Computed values

When barium strontium arsenide (BaSr<sub>2</sub>As<sub>2</sub>) in P-3m1, trigonal is calculated with DFT-PBEsol, the softest optical mode frequency at q = 0 (negative if unstable) is 69.08 1/cm, the direction-averaged optical dielectric constant is 7.700, the lattice thermal conductivity at room temperature, averaged over x, y and z is 1.700 W/mK, the basal-plane (⊥ c) lattice thermal conductivity at room temperature is 1.650 W/mK, the κ<sub>L</sub>,c(300 K) is 1.799 W/mK and the Tr(κ<sub>L</sub>)/3 at room temperature with zero isotopic mass variance is 1.702 W/mK.

We ran HISS on CeSnO4 in P4/mmm (-1.5% biaxial strain in the (001) plane) and found that its softest optical mode frequency at q = 0 (negative if unstable) is -287.5 1/cm.

We ran HSE06+D3(BJ) on Pd3PtS8 in P-3m1 and found that its electronic density of states near the Fermi level (within about 0.4 eV) is 0.164 states/eV per atom.

When YZrSnC in P63mc is calculated with DFT-r2SCAN, the room-temperature resistivity is 21.6 micro-ohm cm.